First-principles data

ZnAl2Se4 (P-3m1) by r2SCAN -> density 4.63 g/cm³, energy above competing phases 154 meV/atom, cohesive energy 3.52 eV/atom [lab value: ZnAl2Se4 (I-4): density 4.37 g/cm³ (direct experimental density, not x-ray)]
NbGaO2 (P-6m2, hexagonal) by r2SCAN -> density 6.63 g/cm³, energy above competing phases 74 meV/atom, cohesive energy 5.76 eV/atom, states at Fermi level 0.12 per eV per atom
Pt4Ge (Cmmm, orthorhombic) by r2SCAN -> density 17.60 g/cm³, energy above competing phases 17 meV/atom, cohesive energy 5.56 eV/atom, states at Fermi level 0.47 per eV per atom
Co5SiP2 (I-4m2, tetragonal) by r2SCAN+rVV10 -> density 6.45 g/cm³, energy above competing phases 240 meV/atom, cohesive energy 4.84 eV/atom, states at Fermi level 0.55 per eV per atom
Al2BN3 (P21) by r2SCAN -> density 3.11 g/cm³, energy above competing phases 111 meV/atom, cohesive energy 6.06 eV/atom
PrCd3O5 (R-3m) by r2SCAN -> density 6.61 g/cm³, states at Fermi level 0.372 per eV per atom
Au6Pd4Ni (C2/m, monoclinic) by OFR2 -> density 16.08 g/cm³, states at Fermi level 0.48 per eV per atom
MnNiS2 (P63mc, hexagonal) by r2SCAN+rVV10 -> density 4.85 g/cm³, energy above competing phases 10 meV/atom, cohesive energy 4.43 eV/atom